Computed values

Formula; Space group; Case; Method; Remark; Result
Cd4SiSe6; Cc; -; AMSET without the carriers' screening of phonons (r2SCAN's bands fitted to HSE06's, with spin-orbit coupling); -; "Fröhlich scattering fraction for holes in the impurity-free crystal at 600 K 97 %; AMSET peak σS² along the most favorable axis divided by σS² along the least favorable axis at equal p-type doping and 600 K 2.4; p-type PF_max (AMSET, best axis, 600 K) 8.3 μW/(cm K²); electrical conductivity σ computed with AMSET for 10¹⁹ cm⁻³ hole doping at 600 K 6 S/cm; AMSET-calculated mobility at 600 K for a hole concentration of 10¹⁹ cm⁻³ 3 cm2/V·s"
Bi2Sb2Te3Se3; R3m, #160; -; r2SCAN+rVV10; -; "modulus of rigidity 20 GPa; modulus of elasticity 50 GPa"
Cu2NiO2; C2/c, #15; -; r2SCAN+U; -; "highest Γ-point phonon frequency without LO–TO splitting 635 cm^-1; IR intensity ratio I_max/ΣI 37 %; IR intensity of the strongest mode 601 km/mol per formula unit; summed intensity of all IR-active modes per unit volume 26.00 km/mol per Å³; strongest IR peak wavenumber 628 cm^-1"
CuVSbO6; Pc, #7; temperature: 300; Boltzmann equation in PET-OMat, on a structure that the potential relaxed and DFT didn't; without scattering by spins; "lattice contribution to the thermal conductivity along b at 300 K (Boltzmann transport, ML interatomic potential) 3.36 W/m·K; phonon thermal conductivity along the c axis at 300 K from the BTE with an ML potential 3.71 W/m·K"